Computed values

When TaMoS₃Te (P3m1) (+1% biaxial strain in the (0001) plane) is calculated with r²SCAN+D3(BJ) (remark: doubtful: two programs disagree under rVV10), the net magnetic moment μ is 0.1 μB/atom.